Computed values

KCo₂SbAs (space group I4mm), -0.75% uniaxial strain along [001] | PBEsol | volume: 20.4 Å³/atom
YInGa2N4 (space group P2/m) | PET-MAD-S 1.6 (machine-learned potential) | bulk modulus: 195 GPa
PbO, nanosheet, +1% biaxial strain in its plane | LDA | hole mass (harmonic mean over directions): 1.507 m_e
t-ZrO₂, +2% biaxial strain in the (001) plane, other dimensions held | HSE06@PBE | theoretical smallest direct gap: 5.862 eV [lab value: ZrO2 (tetragonal, P42/nmc): smallest direct gap = 5.87 eV (film, nanostructure, 5 nm layers in Al2O3 nanolaminate, Al2O3 absorption subtracted, optical transmission and reflection)]